First-principles data

| compound | symmetry | system | functional | remark | result |
|---|---|---|---|---|---|
| diamond cubic Si | Fd-3m | Se on Si's site next to Te on Si's site, charge +1, spin 1/2, about C3v symmetry, nucleus: Se with 3 Si at 2.41 to 2.42 Å, part of the defect, 2.41 Å from the atom with the most spin | r2SCAN on HSE06 geometries | probably depends on the cell's size; sensitive to the k-mesh | N↑ − N↓ in the atom's Voronoi cell 0.022 electrons |
| wurtzite gallium nitride | - | N_{i}–Sn_{Ga} center, lowest-energy configuration for each charge state | HSE06 | the pair may not be bound; not checked against measurements | (2+/1+) thermodynamic transition level above the valence band edge 1.31 eV; shift per unit pressure of the (+2/+1) defect level measured from the valence band edge, E_T − E_V -9 meV/GPa; pressure coefficient of the depth of the (+2/+1) charge transition level below the conduction band edge 48 meV/GPa |